First-principles data

| compound | case | method | work function [eV] |
|---|---|---|---|
| LiInF$_{3}$ | thin (001)-oriented layer, about 13 Å thick (on the ordered crystal's own axes) | DFT-r2SCAN | 5.50 |
| Sc5Bi4Se | (001) film, about 15 Å thick (on the ordered crystal's own axes), with In for the outermost Bi | DFT-HSE06 | 4.64 |